DFT results

Q: What does r²SCAN give for O(N) in Ca2IrInN [P4/mmm] (1-in-6 replacement)?
A: The lattice constant a is 5.089 Å, the lattice constant c is 3.835 Å, the mean distance from the doped site to its 2 nearest neighbours is 2.076 Å and the change in volume per atom is -0.201 %.

Q: What does r²SCAN give for Si substituting for O in cubic antiperovskite Ca3GeO [Pm-3m] (1 in 8)?
A: The lattice constant a is 4.802 Å, the mean distance from the doped site to its 6 nearest neighbours is 2.585 Å and the change in volume per atom is 6.354 %.

Task: estimate the r²SCAN result for SrLaVO4 [Cmcm].
Answer: lattice constant a 5.454 Å, lattice constant b 12.62 Å, lattice constant c 5.471 Å, density 6.024 g/cm³, mean distance to the nearest neighbour 2.116 Å and mean distance from Sr to its 9 nearest neighbours 2.673 Å

Q: What does r²SCAN give for CaLaPt2Ni6B2 [P6/mmm]?
A: The lattice constant a is 5.153 Å and the lattice constant c is 7.027 Å.

Q: What does r²SCAN give for ordered PbSe0.5Te0.5 [Pmm2]?
A: The lattice constant a is 4.488 Å, the lattice constant b is 6.368 Å and the lattice constant c is 4.586 Å.

Q: What does r²SCAN give for Ni9AlGe2 [P4/mmm]?
A: The lattice constant a is 3.529 Å and the lattice constant c is 10.61 Å.

Task: estimate the HSE06 result for Pb(Sn) in SnTi3O7 [P21/m] (1-in-4 replacement).
Answer: lattice constant a 6.561 Å, lattice constant b 3.775 Å, lattice constant c 10.74 Å, mean distance from the doped site to its 5 nearest neighbours 2.511 Å and change in volume per atom 0.347 %

Task: estimate the PBEsol result for NaH4AsO5 [P21/m].
Answer: lattice constant a 5.475 Å, lattice constant b 7.089 Å, lattice constant c 5.874 Å and β of the conventional cell 93.55 °

Task: estimate the r²SCAN result for Ru(Ir) (site 2 of 2) in Zr4MoIr3 [I4/mmm] (1-in-12 replacement).
Answer: lattice constant a 4.682 Å, lattice constant c 13.00 Å, mean distance from the doped site to its 8 nearest neighbours 2.845 Å and change in volume per atom -0.148 %

Task: estimate the PBEsol result for Nb(Al) in Heusler TiCo2Al [Fm-3m] (1-in-8 replacement).
Answer: lattice constant a 5.802 Å, mean distance from the doped site to its 8 nearest neighbours 2.492 Å and change in volume per atom 2.111 %

Task: estimate the r²SCAN result for In(Ga) (13-fold site) in BaPtPd2Ga4 [R-3m] (1-in-16 replacement).
Answer: lattice constant a 4.324 Å, lattice constant c 29.49 Å, mean distance from the doped site to its 13 nearest neighbours 2.921 Å and change in volume per atom 1.097 %

Task: estimate the r²SCAN result for Br(O) (6-fold site) in antiferrodistortive STO (1-in-24 replacement).
Answer: lattice constant a 5.524 Å, lattice constant c 8.174 Å, mean distance from the doped site to its 2 nearest neighbours 2.434 Å and change in volume per atom 4.653 %

Q: What does r²SCAN give for Mg2TeO5 [C2/c]?
A: The lattice constant a is 10.36 Å, the lattice constant b is 5.153 Å, the lattice constant c is 7.182 Å and the β of the conventional cell is 112.3 °.

Q: What does r²SCAN give for Nb5CrMn4 [P4/mmm]?
A: The lattice constant a is 3.060 Å, the lattice constant c is 15.33 Å, the density is 8.519 g/cm³, the mean distance to the nearest neighbour is 2.648 Å and the shortest distance between two atoms is 2.643 Å.

Task: estimate the r²SCAN result for Sn(Si) in ordered ZnGe0.5Si0.5P2 [I-4] (1-in-4 replacement).
Answer: lattice constant a 5.446 Å, lattice constant c 10.69 Å, mean distance from the doped site to its 4 nearest neighbours 2.474 Å and change in volume per atom 2.312 %

Task: estimate the HSE06 result for Se(Br) in a sheet of ScBr3 (scandium bromide) (Se doping level: 16.7%).
Answer: lattice constant a 6.753 Å, height between the outermost atoms 3.183 Å, mean distance from the doped site to its 2 nearest neighbours 2.686 Å and change in area per atom -0.932 %